HfPtSi2 (Pmn21, No. 31) (+3% equibiaxial strain in (100), other strain components zero) was studied in PBE, where its ⟨d_NN⟩ equals 2.569 angstrom, its distance from silicon to the closest atom in its first coordination shell equals 2.494 angstrom and its largest Si–ligand distance in the first coordination shell equals 3.297 angstrom.

Within PBEsol, PdAgCu2 (P4/mmm, No. 123) (+1.5% equibiaxial strain in (001), other strain components zero) is found to have a ⟨d_NN⟩ of 2.650 angstrom, a distance from copper to the closest atom in its first coordination shell of 2.650 angstrom and a largest Cu–ligand distance in the first coordination shell of 2.823 angstrom.

AuCoSn2 (P3m1, No. 156) (+1.5% equibiaxial strain in (0001), other strain components zero) was studied in r2SCAN, where its ⟨d_NN⟩ equals 2.614 angstrom, its distance from cobalt to the closest atom in its first coordination shell equals 2.387 angstrom and its largest Co–ligand distance in the first coordination shell equals 2.694 angstrom.

TaNb3N4 (C2, No. 5) ([100]–[001] shear strain: +0.75%) was studied in PBEsol, where its ⟨d_NN⟩ equals 2.202 angstrom, its distance from tantalum to the closest atom in its first coordination shell equals 2.200 angstrom and its largest Ta–ligand distance in the first coordination shell equals 2.237 angstrom.

Y2CoGa8 (P4/mmm) (+2.4% biaxial strain in the (110) plane, other dimensions held) was studied in LDA, where its ⟨d_NN⟩ equals 2.702 angstrom, its distance from cobalt to the closest atom in its first coordination shell equals 2.446 angstrom and its largest Co–ligand distance in the first coordination shell equals 2.446 angstrom.

Within PBEsol, ZnS (F-43m, No. 216) (in the ZnSe lattice) is found to have a ⟨d_NN⟩ of 2.441 angstrom and a mean bond length between the S site and its 4 nearest neighbours of 2.441 angstrom.

Within PBEsol, Nb4VN5 (P-6m2, No. 187) (+2% equibiaxial strain in (0001), other strain components zero) is found to have a ⟨d_NN⟩ of 2.201 angstrom, a distance from niobium to the closest atom in its first coordination shell of 2.222 angstrom and a largest Nb–ligand distance in the first coordination shell of 2.234 angstrom.

Within PBEsol, AuIn2 (P-3m1) (on the lattice of CuIn2) is found to have a ⟨d_NN⟩ of 2.763 angstrom and a mean bond length between the Au site and its 6 nearest neighbours of 2.763 angstrom.